Simulation summary

HBr-induced splitting of InCl2(H2O)-NH2 (InN model cluster) at its In–N bond under aqueous conditions, 3 further explicit waters, etchant at 1 mol/L, its parts already together, a path on which the metal first binds the new group / ωB97M-V/SMD//B3LYP-D4 (remark: this method missed its lab check; the vibrations don't confirm a saddle; includes the metal's uptake of water; the metal may hold too few waters) / electronic energy of the first transition state relative to the separated reactants (In-Br forms): -99.8 kJ/mol
aqueous cleavage of the Si-N bond of SiH-NH at a corner of the cage Si4(NH)6, whose other corners bear H (a cluster model of silicon nitride) by acid hydrolysis with H3O⁺, 3 further explicit waters, etchant at 1 mol/L, associative path / ωB97M-V/SMD//B3LYP-D4 (remark: this method missed its lab check; no saddle was found, so a constrained structure stands in for it) / electronic energy of the first transition state relative to the separated reactants (Si-O forms): -61.1 kJ/mol
aqueous Ge–Ge bond scission in the Ge model cluster Ge(GeH3)F2–GeH3 by HF, 3 further explicit waters, etchant at 1 mol/L, direct path with no adduct / ωB97M-V/SMD//B3LYP-D4 (remark: this method missed its lab check; the vibrations don't confirm a saddle) / electronic energy of the first transition state relative to the separated reactants (Ge-F forms, Ge-Ge breaks and 2 H transfers): 100.3 kJ/mol
the aqueous cleavage of the Si-Si bond of SiH2(OH)-SiF3 (a cluster model of silicon) by water, 3 further explicit waters, in pure water, associative path / ωB97M-V/SMD//B3LYP-D4 (remark: this method missed its lab check; the vibrations don't confirm a saddle) / electronic energy of the first transition state relative to the separated reactants (Si-O forms): -20.5 kJ/mol
Ge(OH)2F-SiH3 + H2O2 reaction in water (Ge–Si bond oxidation, cluster model of SiGe), 3 further explicit waters, etchant at 1 mol/L, multistep oxidation / ωB97M-V/SMD//B3LYP-D4 (remark: this method missed its lab check; no saddle was found, so a constrained structure stands in for it) / electronic energy of the first transition state relative to the separated reactants (Si-O forms): -13.7 kJ/mol
reaction in water in which HO2⁻ oxidizes the Si–Ge bond of Si(OSiH3)2(GeH3)-GeH3 (a molecular model of SiGe underneath its native oxide), 3 further explicit waters, etchant at 1 mol/L, multistep oxidation / ωB97M-V/SMD//B3LYP-D4 (remark: this method missed its lab check; no saddle was found, so a constrained structure stands in for it) / electronic energy of the first transition state relative to the separated reactants (Si-O forms): -27.7 kJ/mol
aqueous cleavage of the Ge-Ge bond of GeH3-GeH3 (a cluster model of germanium) by F⁻, 3 further explicit waters, etchant at 1 mol/L, direct path with no adduct / ωB97M-V/SMD//B3LYP-D4 (remark: this method missed its lab check; no saddle was found, so a constrained structure stands in for it) / electronic energy of the first transition state relative to the separated reactants (Ge-F forms and Ge-Ge breaks): 85.5 kJ/mol / electronic energy of the second transition state relative to the separated reactants (Ge-O forms): 83.8 kJ/mol
aqueous reaction in which HO2⁻ oxidizes the silicon–silicon bond of SiHF-Si on an edge of the hydrogen-capped ten-silicon cage representing the silicon (100) face, 3 further explicit waters, etchant at 1 mol/L, multistep oxidation / ωB97M-V/SMD//B3LYP-D4 (remark: this method missed its lab check; no saddle was found, so a constrained structure stands in for it) / electronic energy of the first transition state relative to the separated reactants (Si-O forms): -29.0 kJ/mol
the aqueous oxidation of the In-N bond of InCl2(H2O)-NH2 (a cluster model of InN) by H2O2, 3 further explicit waters, etchant at 1 mol/L, multistep oxidation / ωB97M-V/SMD//B3LYP-D4 (remark: this method missed its lab check; no saddle was found, so a constrained structure stands in for it; includes the metal's uptake of water; the metal may hold too few waters) / electronic energy of the first transition state relative to the separated reactants (In-O forms): -21.0 kJ/mol
aqueous cleavage of the Si-N bond of Si(NHSiH3)3-NH2 (a cluster model of silicon nitride) by water (helped by NH4⁺), 3 further explicit waters, etchant at 1 mol/L, associative path / ωB97M-V/SMD//B3LYP-D4 (remark: this method missed its lab check; the vibrations don't confirm a saddle) / electronic energy of the first transition state relative to the separated reactants (Si-O forms and H transfer): -14.4 kJ/mol
oxidative reaction between the HO2⁻ ion and the Si–H bond of Si(SiH3)F2–H (a molecular model of silicon) in aqueous medium, 3 further explicit waters, etchant at 1 mol/L, multistep oxidation / ωB97M-V/SMD//B3LYP-D4 (remark: this method missed its lab check; no saddle was found, so a constrained structure stands in for it) / electronic energy of the first transition state relative to the separated reactants (Si-O forms): -26.0 kJ/mol
the aqueous cleavage of the Si-O bond of SiH3-OSiH3 (a cluster model of hydrogen silsesquioxane) by F⁻, 3 further explicit waters, etchant at 1 mol/L, associative path / ωB97M-V/SMD//B3LYP-D4 (remark: this method missed its lab check; no saddle was found, so a constrained structure stands in for it) / electronic energy of the first transition state relative to the separated reactants (Si-F forms): -0.5 kJ/mol / electronic energy of the second transition state relative to the separated reactants (Si-O breaks): 6.2 kJ/mol
the aqueous cleavage of the Si-Si bond of Si(SiH3)2F-SiH3 (a cluster model of silicon) by F⁻, 3 further explicit waters, etchant at 1 mol/L, associative path / ωB97M-V/SMD//B3LYP-D4 (remark: this method missed its lab check; no saddle was found, so a constrained structure stands in for it) / electronic energy of the first transition state relative to the separated reactants (Si-F forms): -32.3 kJ/mol / electronic energy of the second transition state relative to the separated reactants (Si-Si breaks): -3.0 kJ/mol
the aqueous oxidation of the In-Sb bond of InCl2(H2O)-SbH2 (a cluster model of InSb) by H2O2, 3 further explicit waters, etchant at 1 mol/L, multistep oxidation / ωB97M-V/SMD//B3LYP-D4 (remark: this method missed its lab check; probably too high, as this functional overestimates saddles with a long O-O bond; includes the metal's uptake of water; the metal may hold too few waters) / electronic energy of the first transition state relative to the separated reactants (Sb-O forms, O-O breaks and 3 H transfers): 70.1 kJ/mol